formula  space group  case  functional  calculated energy of the lowest unoccupied state relative to the highest occupied state [eV]
RbSb2Se4  P-1  As substituting for Se (site 3 of 4), 1 in 24  DFT (PBEsol)  0.000
orthorhombic Sb$_2$S$_3$  -  Mn-on-Sb substitution (5-fold site), 1 in 16  rVV10  0.388